We ran HSE06-D3(BJ)//r²SCAN+rVV10 on the etch step (*Ge)2(*GeI)GeI + I(g) → (*Ge)2GeI2 + *GeI• (I• breaking the Ge-Ge dimer bond) on Ge(100)-(2×1) passivated with one I per dimer atom (two per dimer) (1.28 nm² cell) (remark: this method missed its lab check on barriers; a barrierless path may exist; its electronic state is in doubt; semilocal DFT tends to lower or remove radicals' barriers; without the halogen atom's spin-orbit coupling) and found that its energy of the transition state relative to the isolated reactants is 0.32 eV. We ran rev-vdW-DF2 on r²SCAN+rVV10 geometries on the reaction Si-CH3 + HBr → Si-Br + CH4 of one molecule with one Si-CH3 bond in porous organosilicate glass (SiCOH) with two methyl groups to three Si (modelled as Si27C18O45H54) (at one 1.84 Å bond picked for a low transition state, with the attacked Si bonded to 3 O and 1 C, and the leaving C to 3 H and 1 Si at angles of 111°, 111° and 112° to the bond) (remark: barely checked against measurements; the glass is a bond-switching model; probably about 0.2 eV too low, to judge by coupled cluster on molecules) and found that its TS energy (relative to the isolated molecule and bare glass) is 1.26 eV and its E_TS − E(lowest state of the molecule beside the bond) is 1.69 eV. We ran rev-vdW-DF2 on r²SCAN+rVV10 geometries on the reaction Zn-O + NH3 → Zn-NH2 + H-O of one molecule with one Zn-O bond in amorphous ZnSnO3 (mean over 3 typical bonds) (remark: barely checked against measurements; a learned potential made the glass; probably about 0.2 eV too low, to judge by coupled cluster on molecules; the search is unsure in glasses with a metal; at some sites it includes a lasting rearrangement of the glass; at some sites the energy may include a settling of the glass) and found that its TS energy (relative to the isolated molecule and bare glass) is 1.97 eV. When the etch step (*O)2Si(CH3)2 + HF(g) + HF(g) → (*O)SiF(CH3)2 + *OH + HF(g) (HF breaking the Si-O back bond, with a second HF as the proton's relay) on a-SiO2 with 4.1 Si-CH3 groups/nm² (at the Si that starts bonded to O at 1.64, O at 1.65, C at 1.84 and C at 1.85 Å, whose 1.65 Å bond breaks, 1.45 nm² cell) is calculated with HSE06-D3(BJ)//r²SCAN+rVV10 with a CCSD(T) cluster correction (remark: r2SCAN+rVV10 missed its lab check on barriers; may include the release of crowding strain; one patch of a glass that a learned potential made; one site of one small amorphous model), the E(TS) − E(separated reactants) is 0.45 eV. We ran rev-vdW-DF2 on r²SCAN+rVV10 geometries on the reaction Nb-O + NH3 → Nb-NH2 + H-O of one molecule with one Nb-O bond in Nb2O5 (amorphous) (lowest found in a search over such bonds) (remark: barely checked against measurements; a learned potential made the glass; probably about 0.2 eV too low, to judge by coupled cluster on molecules; the search is unsure in glasses with a metal) and found that its TS energy (relative to the isolated molecule and bare glass) is -0.08 eV. We ran r²SCAN+rVV10 on the reaction As-As + H2 → As-H + H-As of one molecule with one As-As bond in As2Se3 (amorphous) (at one 2.54 Å bond picked for a low transition state, with the attacked As bonded to 2 Se and 1 As, and the leaving As to 2 Se and 1 As at angles of 84° and 99° to the bond) (remark: barely checked against measurements; a learned potential made the glass; other bonds change too; probably about 0.2 eV too low, to judge by coupled cluster on molecules; the gap nearly closes, so one determinant may be unreliable) and found that its TS energy (relative to the isolated molecule and bare glass) is 1.86 eV and its E_TS − E(lowest state of the molecule beside the bond) is 1.89 eV. When the reaction Se-Se + H2S → Se-SH + H-Se of one molecule with one Se-Se bond in GeSe2 (amorphous) (at one 2.34 Å bond picked for a low transition state, with the attacked Se bonded to 1 Se and 1 Ge, and the leaving Se to 1 Se and 1 Ge at an angle of 102° to the bond) is calculated with r²SCAN+rVV10 (remark: barely checked against measurements; a learned potential made the glass; other bonds change too; probably about 0.2 eV too low, to judge by coupled cluster on molecules), the TS energy (relative to the isolated molecule and bare glass) is 1.30 eV and the E_TS − E(lowest state of the molecule beside the bond) is 1.53 eV. We ran PBE0-D3(BJ) on r²SCAN+rVV10 geometries on the reaction Sn-O + H2O → Sn-OH + H-O of one molecule with one Sn-O bond in SnO2 (amorphous) (at one 1.93 Å bond picked for a low transition state, with the attacked Sn bonded to 5 O, and the leaving O to 2 Sn at an angle of 128° to the bond) (remark: barely checked against measurements; a learned potential made the glass; probably about 0.2 eV too low, to judge by coupled cluster on molecules; the search is unsure in glasses with a metal; the attacked bond doesn't fully break) and found that its TS energy (relative to the isolated molecule and bare glass) is -0.52 eV. We ran r²SCAN+rVV10 on the reaction Si-O + H2 → Si-H + H-O of one molecule with one Si-O bond in Si4O5N2 (amorphous) (mean over 3 typical bonds) (remark: barely checked against measurements; a learned potential made the glass; probably about 0.2 eV too low, to judge by coupled cluster on molecules; at some sites the attacked bond doesn't fully break) and found that its TS energy (relative to the isolated molecule and bare glass) is 2.65 eV and its E_TS − E(lowest state of the molecule beside the bond) is 2.68 eV. When the reaction Si-O + H2O → Si-OH + H-O of one molecule with one Si-O bond in amorphous TiSi2O6 (mean over 3 typical bonds) is calculated with r²SCAN on r²SCAN+rVV10 geometries (remark: barely checked against measurements; a learned potential made the glass; probably about 0.2 eV too low, to judge by coupled cluster on molecules; the search is unsure in glasses with a metal; at some sites the attacked bond doesn't fully break; at some sites a higher saddle may lie on the way), the TS energy (relative to the isolated molecule and bare glass) is 1.28 eV. When the ligand transfer F* + BCl3 → Cl* + BFCl2, which hands Cl to a top Ga atom (originally bonded to 5 F; already with 2 Cl in place of as many F) on fivefold-coordinated site on GaF3(01-12) (2.01 nm² cell) is calculated with r²SCAN+rVV10 (remark: this method missed its lab check on barriers; a higher saddle may lie on the way; other bonds change too; the saddle covers only a later part of the step), the energy of the transition state relative to the isolated reactants is 0.75 eV. We ran r²SCAN+rVV10 on the reaction Ta-O + CH3OH → Ta-OCH3 + H-O of one molecule with one Ta-O bond in amorphous Ta2O5 (at one 1.9 Å bond picked for a low transition state, with the attacked Ta bonded to 6 O, and the leaving O to 2 Ta at an angle of 130° to the bond) (remark: barely checked against measurements; a learned potential made the glass; other bonds change too; probably about 0.2 eV too low, to judge by coupled cluster on molecules; the search is unsure in glasses with a metal; the attacked bond doesn't fully break) and found that its TS energy (relative to the isolated molecule and bare glass) is 0.03 eV and its E_TS − E(lowest state of the molecule beside the bond) is 0.38 eV. When the reaction Si-O + H2 → Si-H + H-O of one molecule with one Si-O bond in amorphous Hf2Si2O5N2 (at one 1.63 Å bond picked as typical, with the attacked Si bonded to 1 O and 3 N, and the leaving O to 2 Si at an angle of 132° to the bond) is calculated with PBE0-D3(BJ) on r²SCAN+rVV10 geometries (remark: barely checked against measurements; a learned potential made the glass; probably about 0.2 eV too low, to judge by coupled cluster on molecules; the search is unsure in glasses with a metal; the highest of 2 saddles; the attacked bond doesn't fully break; a higher saddle may lie on the way; the search may have missed a lower form), the TS energy (relative to the isolated molecule and bare glass) is 2.20 eV and the E_TS − E(lowest state of the molecule beside the bond) is 2.45 eV. When the reaction Si-H + H2 → Si-H + H2 of one molecule with one Si-H bond in hydrogenated amorphous silicon carbon nitride (SiCN:H) with 21 at.% H (model composition Si46N32C26H28) (mean over 3 typical bonds) is calculated with r²SCAN on r²SCAN+rVV10 geometries (remark: barely checked against measurements; the glass is a bond-switching model; this glass's gap and easiest reactions may be those of defects; probably about 0.2 eV too low, to judge by coupled cluster on molecules), the TS energy (relative to the isolated molecule and bare glass) is 2.60 eV and the E_TS − E(lowest state of the molecule beside the bond) is 2.47 eV. We ran r²SCAN+rVV10 on the reaction Si-Si + HBr → Si-Br + H-Si of one molecule with one Si-Si bond in hydrogenated amorphous silicon, with 10% H (modelled as H12Si108) (at one 2.29 Å bond picked as typical, with the attacked Si bonded to 1 H and 3 Si, and the leaving Si to 4 Si at angles of 103°, 113° and 123° to the bond) (remark: barely checked against measurements; a learned potential made the glass; some cells of the glass have a lower form; probably about 0.2 eV too low, to judge by coupled cluster on molecules; the attacked bond doesn't fully break) and found that its TS energy (relative to the isolated molecule and bare glass) is 1.19 eV. We ran rev-vdW-DF2 on r²SCAN+rVV10 geometries on the reaction Si-O + HBr → Si-Br + H-O of one molecule with one Si-O bond in amorphous organosilicate dielectric (SiCOH) averaging 0.33 methyl groups per silicon atom (simulated as Si30C10O55H30) (lowest found in a search over such bonds) (remark: barely checked against measurements; the glass is a bond-switching model; probably about 0.2 eV too low, to judge by coupled cluster on molecules; the attacked bond doesn't fully break) and found that its TS energy (relative to the isolated molecule and bare glass) is 0.69 eV. When the reaction Ge-Ge + NH3 → Ge-NH2 + H-Ge of one molecule with one Ge-Ge bond in GeSe (amorphous) (lowest found in a search over such bonds) is calculated with r²SCAN+rVV10 (remark: barely checked against measurements; a learned potential made the glass; probably about 0.2 eV too low, to judge by coupled cluster on molecules), the TS energy (relative to the isolated molecule and bare glass) is 1.02 eV. We ran PBE0-D3(BJ) on r²SCAN+rVV10 geometries on the reaction Te-O + H2O → Te-OH + H-O of one molecule with one Te-O bond in amorphous TeO2 (mean over 3 typical bonds) (remark: barely checked against measurements; a learned potential made the glass; probably about 0.2 eV too low, to judge by coupled cluster on molecules; many such bonds gave no path; at some sites the attacked bond doesn't fully break) and found that its TS energy (relative to the isolated molecule and bare glass) is 1.13 eV and its E_TS − E(lowest state of the molecule beside the bond) is 1.33 eV. We ran PBE0-D3(BJ) on r²SCAN+rVV10 geometries on the reaction Ca-O + H2 → Ca-H + H-O of one molecule with one Ca-O bond in amorphous CaMgSi2O6 (lowest found in a search over such bonds) (remark: barely checked against measurements; a learned potential made the glass; probably about 0.2 eV too low, to judge by coupled cluster on molecules; the search is unsure in glasses with a metal; the attacked bond doesn't fully break) and found that its TS energy (relative to the isolated molecule and bare glass) is 0.77 eV. When the reaction Si-CH3 + CH3OH → Si-OCH3 + CH4 of one molecule with one Si-CH3 bond in organosilicate glass (SiCOH) with one methyl group to each Si (modelled as Si22C22O33H66) (lowest found in a search over such bonds) is calculated with rev-vdW-DF2 on r²SCAN+rVV10 geometries (remark: barely checked against measurements; the glass is a bond-switching model; probably about 0.2 eV too low, to judge by coupled cluster on molecules), the TS energy (relative to the isolated molecule and bare glass) is 1.47 eV. When the reaction B-C + HBr → B-Br + H-C of one molecule with one B-C bond in non-crystalline SiBCN with 8 atom % H (represented by Si28B24N54C8H10) (at one 1.57 Å bond picked as typical, with the attacked B bonded to 2 N and 1 C, and the leaving C to 2 B and 2 Si at angles of 108°, 113° and 114° to the bond) is calculated with rev-vdW-DF2 on r²SCAN+rVV10 geometries (remark: barely checked against measurements; the glass is a bond-switching model; other bonds change too; this glass's gap and easiest reactions may be those of defects; probably about 0.2 eV too low, to judge by coupled cluster on molecules), the TS energy (relative to the isolated molecule and bare glass) is 3.49 eV and the E_TS − E(lowest state of the molecule beside the bond) is 1.39 eV. When the ligand transfer F* + TiCl4 → Cl* + TiFCl3, which hands Cl to a top Y atom (originally bonded to 3 O and 3 F) on fluorine-terminated bixbyite-type Y2O3(111) with a F surface density of 3.1 nm⁻² (1.94 nm² cell) is calculated with r²SCAN+rVV10 (remark: this method missed its lab check on barriers; the products lie above the transition state; the saddle covers only part of the step), the energy of the transition state relative to the isolated reactants is -1.51 eV. We ran PBE0-D3(BJ) on r²SCAN+rVV10 geometries on the reaction Ge-O + CH3OH → Ge-OCH3 + H-O of one molecule with one Ge-O bond in GeO2 (amorphous) (at one 1.77 Å bond picked for a low transition state, with the attacked Ge bonded to 4 O, and the leaving O to 2 Ge at an angle of 124° to the bond) (remark: barely checked against measurements; a learned potential made the glass; probably about 0.2 eV too low, to judge by coupled cluster on molecules) and found that its TS energy (relative to the isolated molecule and bare glass) is -0.07 eV. When the reaction Si-OH + HBr → Si-Br + H2O of one molecule with one Si-OH bond in amorphous SiO2 with one OH group to six Si (modelled as Si36O75H6) (at one 1.62 Å bond picked for a low transition state, with the attacked Si bonded to 4 O, and the leaving O to 1 H and 1 Si at an angle of 124° to the bond) is calculated with PBE0-D3(BJ) on r²SCAN+rVV10 geometries (remark: barely checked against measurements; the glass is a bond-switching model; probably about 0.2 eV too low, to judge by coupled cluster on molecules), the TS energy (relative to the isolated molecule and bare glass) is 0.66 eV and the E_TS − E(lowest state of the molecule beside the bond) is 0.74 eV.